DFT results

1. clean Sb-terminated Si(001)-(2×1), neutral Sb atom on Si's site, 2.36 nm² supercell: HSE06-D3(BJ)//r²SCAN+rVV10 (remark: r2SCAN+rVV10 missed its lab check; includes a rearrangement of the surface; its electronic state is in doubt) segregation energy from the ninth to the third atomic layer (under a dimer row), negative if favourable 0.17 eV
2. Si(111), with one H on each top Si atom, etch step (*Si)3SiH + Br2(g) → (*Si)3SiBr + HBr(g) (Br2 replacing H), 1.15 nm² cell: r²SCAN+rVV10 (remark: other bonds change too; the saddle covers only part of the step) Si-Br separation at the saddle point (bond formed in the reaction) 3.65 Å, H-Br separation at the saddle point (bond formed in the reaction) 3.04 Å, Br···Br separation in the transition state, a bond that is broken 2.72 Å, interatomic Si-H distance in the activated complex (bond cleaved by the reaction) 1.49 Å, minimum possible magnitude of the TS imaginary frequency 335 cm^-1
3. Si(CH3)3* dissociation into Si(CH3)2* and CH3* on W(110): optB88-vdW//rev-vdW-DF2 (remark: not checked against measurements) energy of reaction with all species adsorbed separately -0.41 eV
4. the aqueous cleavage of the Al-O bond of Al(OH)2(H2O)-OSi(OH)3 (a cluster model of a silicate of Al) by NH2OH (by its O), 3 further explicit waters, etchant at 1 mol/L, a path on which the metal first binds the new group: ωB97M-V/SMD//B3LYP-D4 (remark: this method missed its lab check; includes the metal's uptake of water; the metal may hold too few waters; forms with a further bridge, which can be much lower, were left out) electronic energy of the pre-reaction complex with respect to the separated reactants -99.6 kJ/mol, relative electronic energy of TS1 (Al–O bond forming, separated reactants = 0) -63.8 kJ/mol, electronic energy of the 1st intermediate (target bond intact, non-water ligand added to the metal) minus the sum of the electronic energies of the isolated reactants -95.5 kJ/mol, electronic energy of the second transition state (2 hydrogen transfers) with respect to the isolated reactants -44.7 kJ/mol, electronic energy of IM2 (uncleaved, with a new non-water group attached to the metal) relative to the sum of the isolated reactant energies -66.8 kJ/mol, third-step (Al–O bond scission) transition-state electronic energy relative to the reactants at infinite separation -62.3 kJ/mol
5. amorphous In-Ga-Zn oxide (In:Ga:Zn = 2:1:2), In atom (bonded to 5 O at 2.06 to 2.19 Å), defect-free, quenched sample 3: HSE06 on r²SCAN geometries (remark: such values missed their lab check, which had only other elements; a learned potential made the glass) C_Q(¹¹⁵In) 287 MHz
6. 4H-SiC (space group P6₃mc) with 1.56% of the C atoms replaced by P (7.6×10²⁰ cm⁻³), periodic neutral impurity centers of 3m symmetry, hexagonal site with a first shell of 4 Si, pristine r2SCAN lattice vectors, non-SOC calculation: TASK on r²SCAN geometries (remark: the same calculation in HSE06 missed its lab check; another form is close in energy, and other methods may prefer it) Fermi energy E_F above the valence-band maximum (VBM) 3.204 eV, electron conductivity effective mass 0.401 m_0, unscreened plasma energy ħω_p 1.61 eV
7. cleavage of hydrogen from surface-bound PH3, with PH2 and H both staying adsorbed, on Mo3Si(110) terminated by silicon: optB88-vdW//rev-vdW-DF2 (remark: the same calculation in rev-vdW-DF2 missed its lab check) E_a from the adsorbed reactant 0.51 eV, saddle-point energy with respect to the gaseous reactant -0.80 eV
8. N2H4 adsorbed on Mo(110) precovered with 8.9 Cl per nm², 1.12 nm² cell: r²SCAN+rVV10//rev-vdW-DF2 (remark: the same calculation in rev-vdW-DF2 missed its lab check on clean surfaces; the layer rearranges into a higher form than its reference, and a lower one may exist) adsorption energy (negative values indicate binding) -0.48 eV, adsorption energy penalty vs. the clean surface (positive = weaker binding) 1.40 eV